First-principles data

* individual Ni atom on a free-standing 1H-MoS$_{2}$ monolayer in which O occupies one S site of the upper S plane, adsorbed from above, 81-atom sheet supercell: r2SCAN+rVV10 E$_{HOMO}$ vs. vacuum level on the side with the atom -5.45 eV, LUMO energy relative to the vacuum level on the atom's side -4.28 eV
* Sr/1H-WS$_{2}$ monolayer with one upper-face S monovacancy (one Sr atom, no substrate), adsorbed from above, 80-atom sheet supercell: HSE06+rVV10 on r2SCAN+rVV10 geometries E$_{HOMO}$ vs. vacuum level on the side with the atom -4.64 eV, LUMO energy relative to the vacuum level on the atom's side -3.42 eV
* Rh single atom + V_Se(top) in free-standing 1T-HfSe$_{2}$ monolayer, adsorbed from above, 47-atom sheet supercell: HSE06+rVV10 on r2SCAN+rVV10 geometries (remark: the spin state depends on the k-mesh) E$_{HOMO}$ vs. vacuum level on the side with the atom -6.14 eV, LUMO energy relative to the vacuum level on the atom's side -5.95 eV
* lone manganese adatom on suspended monolayer 1H-WSe$_{2}$ with one W and three of its coordinating Se atoms missing, cut from the upper surface, adsorbed from above, 77-atom sheet supercell: HSE06+rVV10 on r2SCAN+rVV10 geometries E$_{HOMO}$ vs. vacuum level on the side with the atom -5.47 eV, LUMO energy relative to the vacuum level on the atom's side -4.68 eV
* single In atom on defective monolayer h-BN (free-standing, single N vacancy), adsorbed from above, 71-atom sheet supercell: HSE06+rVV10 on r2SCAN+rVV10 geometries E$_{HOMO}$ vs. vacuum level on the side with the atom -4.37 eV, LUMO energy relative to the vacuum level on the atom's side -2.46 eV
* Al single atom + V_Te(top) + V_Te(bottom), same column, in free-standing 1H-MoTe$_{2}$ monolayer, adatom at its adsorption site, supercell with 61 sheet atoms: HSE06+rVV10 on r2SCAN+rVV10 geometries E$_{HOMO}$ vs. vacuum level on the side with the atom -5.14 eV, LUMO energy relative to the vacuum level on the atom's side -4.20 eV
* single Mn atom on free-standing ML 1H-WS$_{2}$ with a pair of nearest-neighbour vacant S columns, adatom at its adsorption site, supercell with 77 sheet atoms: r2SCAN+rVV10 E$_{HOMO}$ vs. vacuum level on the side with the atom -5.36 eV, LUMO energy relative to the vacuum level on the atom's side -4.65 eV
* Pb/1H-MoSe$_{2}$ monolayer with one upper-face Se monovacancy (one Pb atom, no substrate), adsorbed from above, 80-atom sheet supercell: HSE06+rVV10 on r2SCAN+rVV10 geometries E$_{HOMO}$ vs. vacuum level on the side with the atom -5.50 eV, LUMO energy relative to the vacuum level on the atom's side -4.37 eV
* one Ta atom on free-standing monolayer 1H-MoS2 with Nb in place of one Mo, where it lands, in a periodic sheet of 81 atoms: HSE06+rVV10 on r2SCAN+rVV10 geometries E$_{HOMO}$ vs. vacuum level on the side with the atom -4.92 eV, LUMO energy relative to the vacuum level on the atom's side -4.12 eV
* single Cd adatom on a free-standing h-BN monolayer containing a divacancy, adatom at its adsorption site, supercell with 70 sheet atoms: HSE06+rVV10 on r2SCAN+rVV10 geometries E$_{HOMO}$ vs. vacuum level on the side with the atom -6.32 eV, LUMO energy relative to the vacuum level on the atom's side -2.18 eV
* one Ru atom on free-standing monolayer 1T-SnS2 with two S vacancies, one in each face and as close as they can be, where it lands, in a periodic sheet of 46 atoms: r2SCAN+rVV10 E$_{HOMO}$ vs. vacuum level on the side with the atom -6.12 eV, LUMO energy relative to the vacuum level on the atom's side -5.40 eV
* one Co atom on free-standing monolayer 1T-HfSe2 with two Se vacancies, one in each face and as close as they can be, where it lands, in a periodic sheet of 46 atoms: r2SCAN+rVV10 (remark: the spin state depends on the k-mesh) E$_{HOMO}$ vs. vacuum level on the side with the atom -4.98 eV, LUMO energy relative to the vacuum level on the atom's side -4.83 eV
* lone Ni atom on a substrate-free pristine 1T-HfSe$_{2}$ single layer, adatom at its adsorption site, supercell with 48 sheet atoms: r2SCAN+rVV10 E$_{HOMO}$ vs. vacuum level on the side with the atom -5.62 eV, LUMO energy relative to the vacuum level on the atom's side -4.95 eV
* lone Nb atom on a substrate-free pristine 1T-HfS$_{2}$ single layer, adatom at its adsorption site, supercell with 48 sheet atoms: HSE06+rVV10 on r2SCAN+rVV10 geometries E$_{HOMO}$ vs. vacuum level on the side with the atom -5.49 eV, LUMO energy relative to the vacuum level on the atom's side -4.72 eV
* Nb single atom + V_Se(top) + V_Se(bottom), same column, in free-standing 1H-MoSe$_{2}$ monolayer, adatom at its adsorption site, supercell with 79 sheet atoms: HSE06+rVV10 on r2SCAN+rVV10 geometries E$_{HOMO}$ vs. vacuum level on the side with the atom -5.20 eV, LUMO energy relative to the vacuum level on the atom's side -4.06 eV
* Mn/1H-MoSe$_{2}$ monolayer with one upper-face Se monovacancy (one Mn atom, no substrate), adsorbed from above, 80-atom sheet supercell: r2SCAN+rVV10 E$_{HOMO}$ vs. vacuum level on the side with the atom -5.34 eV, LUMO energy relative to the vacuum level on the atom's side -4.11 eV
* K single atom + V_S(top) + V_S(bottom), same column, in free-standing 1H-MoS$_{2}$ monolayer, adatom at its adsorption site, supercell with 79 sheet atoms: HSE06+rVV10 on r2SCAN+rVV10 geometries E$_{HOMO}$ vs. vacuum level on the side with the atom -4.97 eV, LUMO energy relative to the vacuum level on the atom's side -3.77 eV
* one Na atom adsorbed on 6% biaxially tensile-strained free-standing pristine monolayer h-BN, adatom at its adsorption site, supercell with 72 sheet atoms: HSE06+rVV10 on r2SCAN+rVV10 geometries E$_{HOMO}$ vs. vacuum level on the side with the atom -3.19 eV, LUMO energy relative to the vacuum level on the atom's side -1.85 eV
* one Fe atom on free-standing monolayer 1T-ZrS2 with two S vacancies, one in each face and as close as they can be, where it lands, in a periodic sheet of 46 atoms: r2SCAN+rVV10 (remark: the spin state depends on the k-mesh) E$_{HOMO}$ vs. vacuum level on the side with the atom -5.24 eV, LUMO energy relative to the vacuum level on the atom's side -5.08 eV
* free-standing monolayer h-BN with a single B vacancy, at 6% biaxial tension, sheet supercell, N$_{atoms}$ = 71: HSE06+rVV10 on r2SCAN+rVV10 geometries top filled electronic level, measured from the vacuum level -6.78 eV, E$_{LUMO}$ vs. vacuum -4.36 eV
* single Hf adatom on a free-standing h-BN monolayer containing a divacancy, adatom at its adsorption site, supercell with 70 sheet atoms: r2SCAN+rVV10 E$_{HOMO}$ vs. vacuum level on the side with the atom -3.50 eV, LUMO energy relative to the vacuum level on the atom's side -2.77 eV
* one Ru atom on free-standing monolayer 1H-MoS2 with two neighbouring empty S columns, where it lands, in a periodic sheet of 77 atoms: r2SCAN+rVV10 E$_{HOMO}$ vs. vacuum level on the side with the atom -5.45 eV, LUMO energy relative to the vacuum level on the atom's side -5.00 eV
* single Sn adatom on a free-standing pristine GaSe monolayer, adatom at its adsorption site, supercell with 64 sheet atoms: HSE06+rVV10 on r2SCAN+rVV10 geometries E$_{HOMO}$ vs. vacuum level on the side with the atom -4.53 eV, LUMO energy relative to the vacuum level on the atom's side -3.57 eV
* individual Ti atom on a free-standing 1H-WS$_{2}$ monolayer in which O occupies one S site of the upper S plane, adsorbed from above, 81-atom sheet supercell: HSE06+rVV10 on r2SCAN+rVV10 geometries E$_{HOMO}$ vs. vacuum level on the side with the atom -4.64 eV, LUMO energy relative to the vacuum level on the atom's side -3.58 eV